Computed values

According to CCSD(T)//PBE0-D3(BJ), the gas-phase reaction RuCpEt(CO)2 + NH3 → RuCp(NH2)(CO)2 + C2H6 (remark: not checked against measurements) has a molar enthalpy of reaction, Δ_rH_m, at 298 K of 30.2 kJ mol⁻¹.
According to PBE0-D3(BJ)//ωB97X-D3(BJ), the gas-phase silylation SiCl(CH3)3 + Si2H6 → CH3SiCl(CH3)SiH3 + SiH3CH3 (remark: not checked against measurements) has a H(products) − H(reactants) at 298 K of 14.4 kJ mol⁻¹.
At the ωB97M-V//ωB97X-D3(BJ) level, the homogeneous gas-phase protolytic reaction between BF$_3$ and HCl producing BClF$_2$ and HF shows a H(products) − H(reactants) at 298 K of 65.6 kJ mol⁻¹, a molar Gibbs energy change on reaction at 100 °C and a pressure of 1 bar of 62.6 kJ mol⁻¹, a molar Gibbs energy change on reaction at 200 °C and a pressure of 1 bar of 61.7 kJ mol⁻¹, a molar Gibbs energy change on reaction at 300 °C and a pressure of 1 bar of 60.7 kJ mol⁻¹ and a molar Gibbs energy change on reaction at 400 °C and a pressure of 1 bar of 59.7 kJ mol⁻¹.
According to r²SCAN+rVV10//PBE0-D3(BJ), the gas-phase reaction Al(N(CH3)2)2(MeCp) → Al(N(CH3)2)(MeCp) + N(CH3)2 (remark: not checked against measurements) has a 298 K enthalpy of reaction of 322.9 kJ mol⁻¹.
At the r²SCAN+rVV10//PBE0-D3(BJ) level, the gas-phase reaction WO3 → WO2 + O (remark: not checked against measurements) shows a 298 K enthalpy of reaction of 611.7 kJ mol⁻¹.
According to CCSD(T)//PBE0-D3(BJ), the gas-phase reaction SiEt4 + NH3 → SiEt3(NH2) + C2H6 has a molar enthalpy of reaction, Δ_rH_m, at 298 K of -58.3 kJ mol⁻¹.
At the PBE0-D3(BJ)//ωB97X-D3(BJ) level, the gas-phase reaction MoOCl4 + SiH3OH → MoO(OSiH3)Cl3 + HCl (second reactant: a molecular model of a lone silanol, in its smallest model; surface modeled: silica) (remark: not checked against measurements) shows a H(products) − H(reactants) at 298 K of -18.1 kJ mol⁻¹.
At the PBE0-D3(BJ) level, the gas-phase reaction AsH2(iPr) → AsH + C3H8 (remark: not checked against measurements) shows a molar enthalpy of reaction, Δ_rH_m, at 298 K of 127.9 kJ mol⁻¹ and an entropy change of the reaction at 298 K and 1 bar of 140 J/(mol K).